Computed values

a-GaZnO (Ga:Zn = 1:1), Ga atom (neighbours O at 1.83, 1.84, 1.85 and 1.86 Å; nearest metal Ga at 2.99 Å; 4.79 Å from the defect) at an O vacancy holding one H (charge 0; as H on metal; the missing O was bonded to 1 Ga and 3 Zn; nearest metals Zn at 1.8 Å, Ga at 1.9 Å, Zn at 1.9 Å, Zn at 2.0 Å and Zn at 3.7 Å) | r2SCAN meta-GGA (remark: a learned potential made the glass; it may ionize in a larger cell; this form is never the stable one in HSE06) | local s spin magnetization inside the PAW sphere 0.004 electrons | p-electron spin moment of the atom within its PAW sphere 0.003 electrons | d-projected spin population within the atomic PAW sphere 0.001 electrons
alpha-quartz SiO2 [P3_221], tin replacing silicon complexed with interstitial copper, charge 0, spin 1/2, about C1 symmetry, nucleus: Sn with 4 O at 1.96 to 2.11 Å, part of the defect and with the most spin | PBEsol on HSE06 geometries (remark: this charge is never the stable one; the isotropic part lacks core polarization) | isotropic component of the tin-119 hyperfine tensor -14210 MHz | axial component b of the tin-119 hyperfine tensor (A∥ = A_iso + 2b) -160 MHz
Al(CH3)2Cl(ad) → Al(CH3)2(ad) + Cl(ad) on Al/Ni-terminated NiAl(110) precovered with CO at 8.5 × 10¹⁴ cm⁻², lateral cell area: 0.94 nm² | rev-vdW-DF2 (remark: this method missed its lab check on clean surfaces' barriers; the saddle has no imaginary mode on a rigid slab) | E_TS − E_IS, with the adsorbed reactant as initial state 0.36 eV
HfO2 [Pca21], La on Hf's site next to La on Hf's site, charge -1, spin 1/2, about C1 symmetry, nucleus: Hf with 7 O at 2.03 to 2.23 Å, 2.23 Å from the atom with the most spin | PBEsol on HSE06 geometries (remark: this charge is never the stable one; the defect's images may have set the spin's place; the electron may be partly the host's own) | spin density integrated over the atom's Voronoi cell -0.003 electrons